Calculated properties

[r²SCAN+rVV10] amorphous SiO2 surface with an OH density of 4.1 nm⁻², reaction RuCpEt(CO)2 → Ru(C5H5)Et(CO)* + CO (RuCpEt(CO)2 = dicarbonyl(cyclopentadienyl)(ethyl)ruthenium) at a full inhibitor layer of acetic acid (bound by AcOH + OH* → C2H3O2* + H2O; 3.4 per nm²), less one molecule per cell,, 1.45 nm² supercell (remark: not checked against measurements; one patch of a glass that a learned potential made; the slab has a lower form): ΔE_rxn (separated reactants → adsorbed products) = 1.40 eV
[RPBE//r²SCAN+rVV10] Ru(0001) with 1 ML of H in fcc hollow sites, reaction Hf(MeCp)2Me(OMe) → C14H19HfO* + H* (by C-H scission; Hf(MeCp)2Me(OMe) = methoxo(methyl)bis(methylcyclopentadienyl)hafnium), 1.01 nm² supercell (remark: not checked against measurements): reaction energy from the separated reactants to the adsorbed products, with the surface annealed = 2.13 eV
[optB88-vdW//r²SCAN+rVV10] Si0.5Ge0.5(100)-(2×1) with the dangling bond of each dimer atom saturated by one H, reaction RuCp2 → Ru(C5H5)* + C5H5* (RuCp2 = bis(cyclopentadienyl)ruthenium), 1.22 nm² supercell (remark: not checked against measurements; one random arrangement of the alloy; other bonds change too): reaction energy from the separated reactants to the adsorbed products, with the surface annealed = 1.14 eV
[optB88-vdW//r²SCAN+rVV10] TiN(100) (clean surface), reaction Cu(dmap)2 → Cu(dmap)* + dmap* (Cu(dmap)2 = bis(1-dimethylamino-2-propoxo)copper), 1.78 nm² supercell (remark: not checked against measurements; a structure isn't fully relaxed): ΔE_rxn (separated reactants → adsorbed products) = -4.14 eV
[r²SCAN+rVV10] pristine Co(0001), reaction CoCp(CO)2 → C7H4CoO2* + H* (by C-H scission; CoCp(CO)2 = dicarbonyl(cyclopentadienyl)cobalt), 0.84 nm² supercell (remark: not checked against measurements; other bonds change too): reaction energy from the separated reactants to the adsorbed products, with the surface annealed = -2.42 eV
[HSE06-D3(BJ)//r²SCAN+rVV10] amorphous Si3N4 with 4.3 NH2 and 4.3 NH per nm², reaction N-H* + Cu(hfac)2 → N-Cu(hfac)* + Hhfac (Cu(hfac)2 = bis(hexafluoroacetylacetonato)copper), 2.33 nm² cell (remark: not checked against measurements; its edge-sharing tetrahedra may be unusually reactive; one patch of a glass that a learned potential made; the slab has a lower form): ΔE_rxn (separated reactants → adsorbed products) = -0.31 eV, overall reaction energy, separated reactants to separated products = 0.46 eV, desorption energy of the gaseous by-product = 0.77 eV
[r²SCAN+rVV10] pristine amorphous HfO2, reaction [C6H6N]* + Ru(tmm)(CO)3 → [C6H6N]Ru(tmm)(CO)2* + CO (Ru(tmm)(CO)3 = tricarbonyl(trimethylenemethane)ruthenium) at a full inhibitor layer of aniline (bound by aniline → C6H6N* + H*; 1.7 per nm²), less one molecule per cell,, 1.19 nm² supercell (remark: not checked against measurements; one patch of a glass that a learned potential made; the reference layer relaxed to a lower form): ΔE_rxn (separated reactants → adsorbed products) = -0.16 eV, overall reaction energy, separated reactants to separated products = 0.07 eV
[rev-vdW-DF2//r²SCAN+rVV10] native oxide of tungsten, modeled as amorphous WO3 with 4.1 OH per nm², reaction O-[C6H11]* + Hf(NMe2)4 → O-Hf(NMe2)3* + [C6H11]NMe2 (Hf(NMe2)4 = tetrakis(dimethylamido)hafnium) at a full inhibitor layer of 3-hexyne (bound by hexyne + H* → C6H11*; 2.7 per nm²), less one molecule per cell,, 1.46 nm² supercell (remark: not checked against measurements; its electronic state is in doubt; one patch of a glass that a learned potential made): ΔE_rxn (separated reactants → adsorbed products) = -1.92 eV
[HSE06-D3(BJ)//r²SCAN+rVV10] a-MoO3 with 4.1 OH/nm² (Mo native oxide model), reaction O-H* + Ru(EtCp)2 → O-Ru(EtCp)* + EtCpH (Ru(EtCp)2 = bis(ethylcyclopentadienyl)ruthenium) at a full inhibitor layer of acetic acid (bound by AcOH + OH* → C2H3O2* + H2O; 4.1 per nm²), less one molecule per cell,, 1.46 nm² supercell (remark: not checked against measurements; a structure isn't fully relaxed; one patch of a glass that a learned potential made; the reference layer relaxed to a lower form): ΔE_rxn (separated reactants → adsorbed products) = -0.10 eV, overall reaction energy, separated reactants to separated products = 1.40 eV
[r²SCAN+rVV10] Ge(100)-2×1:H, with a single H on every dimer atom, reaction PH2(tBu) → PH(tBu)* + H* (PH2(tBu) = (tert-butyl)phosphine), 1.28 nm² supercell (remark: not checked against measurements): ΔE_rxn (separated reactants → adsorbed products) = -0.37 eV
[HSE06-D3(BJ)//r²SCAN+rVV10] Si(100)-2×1 fully covered by H–Si–Si–NH2 dimers with the same orientation along the row, reaction N-H* + MoCl5 → N-MoCl4* + HCl, 1.18 nm² supercell (remark: not checked against measurements; other bonds change too; the adsorbed by-product has given its proton to another atom): ΔE_rxn (separated reactants → adsorbed products) = -2.19 eV
[HSE06-D3(BJ)//r²SCAN+rVV10] hydroxylated (0001) face of hexagonal La2O3 at an areal OH density of 10.0 nm⁻², reaction [C6H6N]* + MoO2Cl2 → Cl* + [C6H6N]MoO2Cl at a full inhibitor layer of aniline (bound by aniline + OH* → C6H6N* + H2O; 3.3 per nm²), 1.20 nm² supercell (remark: not checked against measurements; other bonds change too; the slab has a lower form; the surface has many forms, and lower ones may exist): ΔE_rxn (separated reactants → adsorbed products) = -1.94 eV
[optB88-vdW//r²SCAN+rVV10] w-CoO(0001) with a bridging OH density of 5.7 × 10¹⁴ cm⁻² (Co native oxide model), reaction O-H* + Ru(tmm)(CO)3 → O-Ru(CO)3(tmm·H)* (Ru(tmm)(CO)3 = tricarbonyl(trimethylenemethane)ruthenium) at a full inhibitor layer of ethanol (bound by EtOH + OH* → C2H5O* + H2O; 5.7 per nm²), less one molecule per cell,, 1.40 nm² supercell (remark: not checked against measurements; a product has no bond to the surface, and might desorb; a surface atom is drawn up, over an unknown barrier; other bonds change too; this method nearly closes the oxide's gap): ΔE_rxn (separated reactants → adsorbed products) = 1.06 eV
[ωB97M-V//r²SCAN+rVV10] hydroxylated m-ZrO2(-111) with 4.5 × 10¹⁴ bridging OH/cm², reaction O-H* + MoO2(acac)2 → O-MoO(OH)(acac)2* (MoO2(acac)2 = bis(acetylacetonato)dioxomolybdenum), 1.33 nm² supercell (remark: not checked against measurements; other bonds change too): reaction energy from the separated reactants to the adsorbed products, with the surface annealed = -1.98 eV
[ωB97M-V//r²SCAN+rVV10] amorphous Ta2O5 surface with 4.7 OH per nm², after Ru(cymene)(chd) adsorption via H transfer from O-H* to chd, giving O-Ru(cymene)(chd·H)*, reaction Ru(cymene)(chd·H)* + H2 → Ru(chd·H)(H2)* + cymene (with the co-reactant's H-H bond parted), 1.27 nm² supercell (remark: not checked against measurements; one patch of a glass that a learned potential made; the slab has a lower form): ΔE_rxn (separated reactants → adsorbed products) = 0.17 eV, overall reaction energy, separated reactants to separated products = 1.37 eV, desorption energy of the gaseous by-product = 1.21 eV
[RPBE//r²SCAN+rVV10] bare C54-TiSi2(001), reaction Ru(acac)3 → C15H20O6Ru* + H* (by C-H scission; Ru(acac)3 = tris(acetylacetonato)ruthenium), 1.57 nm² cell (remark: not checked against measurements; other bonds change too; the slab has a lower form): ΔE_rxn (separated reactants → adsorbed products) = -1.80 eV